We ran DFT (r2SCAN) on a neutral tantalum-on-tellurium antisite (Ta_Te) (next to 3 Cu and 1 Ta) in Cu6 Ta1 Te8 V1 (No. 115) (32-atom cell) and found that its computed largest gap near E_F is 0.551 eV and its computed E_gap (HOMO-LUMO) is 0.551 eV. When the Co4 Ge6 Hf1(001) surface (No. 121) (4.3 Å film) is calculated with hybrid DFT (HSE06) (remark: doubtful: it includes the strain energy of another functional's geometry), the surface energy is 1.7 J/m2. When GeSi2 (P-4m2) is calculated with DFT (r2SCAN), the lattice parameter along the a axis is 3.900 Å and the c-axis lattice parameter is 16.53 Å. When a cadmium atom occupying a gallium lattice site (Cd_Ga) in Ga1 Mg2 O6 Pt1 (No. 146) (1 in 4) is calculated with hybrid DFT (HSE06), the density of states N(E) averaged over approximately E_F ± 0.4 eV is 0.251 states/eV per atom. When the Ag5 Al3(100) surface (No. 12) (4.6 Å film) is calculated with EAM (force field), the surface energy is 1.1 J/m2. When a neutral titanium interstitial (Ti_i) in Br2 Ti1 (No. 12) (36-atom cell) is calculated with rVV10, the total magnetization of the cell is 2 Bohr magnetons and the maximum atom-resolved spin moment is 1.528 Bohr magnetons. We ran DFT (r2SCAN) on the Br1 Cl1 H1 Na1(010) surface (No. 8) (4.4 Å film) and found that its ionization energy is 7.5 eV. When the neutral selenium vacancy (V_Se) (site 1 of 4) in Ge1 Sc2 Se4 (No. 160) (28-atom cell) is calculated with hybrid DFT (HSE06), the computed largest gap near E_F is 0.936 eV and the computed E_gap (HOMO-LUMO) is 0.000 eV. We ran SCAN on ordered Sr2Ir2GaSi0.5Ge0.5 (No. 107) (remark: doubtful: it includes the strain energy of another functional's geometry) and found that its energy relative to the composition-weighted average of Sr2Ir2GaGe and Sr2Ir2GaSi in their P4mm forms is -0.959 meV/atom. When the Br1 I2 Li3(010) surface (No. 44) (13.1 Å film) is calculated with DFT (r2SCAN), the ionization energy is 7.0 eV. We ran DFT (r2SCAN) on the neutral sulfur vacancy (V_S) (site 3 of 6) in Na1 P2 S6 Y1 (No. 2) (40-atom cell, from the pure elements) and found that its defect formation enthalpy ΔH_f is 1.5 eV. We ran DFT (PBEsol) on a (101) slab of Ge2 Ru3 Ta1 (about 11 Å thick (on the ordered crystal's own axes), with Ni for the outermost Ru) and found that its density of states N(E) averaged over approximately E_F ± 0.2 eV is 0.583 states/eV per atom. We ran r2SCAN+SOC on an antimony atom occupying a tin lattice site (Sb_Sn) in Ba2 Sn1 Zn1 (No. 11) (1 in 8) (remark: doubtful: it includes the strain energy of another functional's geometry) and found that its ΔE_sub is -0.9 eV. We ran HISS on a freestanding sheet of Bi2 S2 Se1 and found that its computed largest gap near E_F is 1.913 eV and its computed E_gap (HOMO-LUMO) is 1.913 eV. We ran PBEsol+DMFT on an iridium atom occupying a cobalt lattice site (Ir_Co) in Co1 Fe1 Si1 (No. 62) (12.5% Ir) and found that its largest lasting magnetic moment of any d shell in the paramagnetic regime is 1.170 Bohr magnetons and its max. instantaneous d moment is 1.996 Bohr magnetons. When the Au3 Cu2 Pd3(100) surface (No. 71) (3.9 Å film) is calculated with vdW-DF3-opt2, the density of states N(E) averaged over approximately E_F ± 0.2 eV is 0.630 states/eV per atom. We ran sX-LDA on Al2 Cl8 V1 (No. 15) and found that its computed largest gap near E_F is 5.171 eV, its computed E_gap (HOMO-LUMO) is 5.171 eV and its maximum atom-resolved spin moment is 2.745 Bohr magnetons. We ran hybrid DFT (HSE06) on Au2 In1 La1 (No. 194) (remark: doubtful: it includes the strain energy of another functional's geometry) and found that its enthalpy of formation is -0.7 eV per atom. When Ti4Pt4AlInSb2 (I-4) is calculated with MS0, the computed energy gap is 1.0 eV. We ran hybrid DFT (HSE06) on Ni3AgAl4 (P4/mmm) (remark: doubtful: it includes the strain energy of another functional's geometry) and found that its enthalpy of formation is -0.6 eV per atom. When chalcopyrite CdSnP2 is calculated with HSEsol, the volume is 25 Å³/atom. When the Mo8 Nb2 W1(001) surface (No. 12) (13.6 Å film) is calculated with DFT (r2SCAN), the surface energy is 3.3 J/m2. When the Cu6 Ni1 Pt5(001) surface (No. 71) (5.7 Å film) is calculated with hybrid DFT (HSE06), the spin polarisation of the electronic states near the Fermi level is -1.67 % and the maximum atom-resolved spin moment is 0.919 Bohr magnetons. We ran PET-OMat-S (machine-learned potential) on Al2 Ni2 Zn1 (No. 127) and found that its C44 is 89.21 GPa and its isotropic Poisson ratio (VRH) is 0.294.